Calculated properties

M06-HF gives CdHg2Zn2S5 in R3m a theoretical direct band gap of 6.006 eV.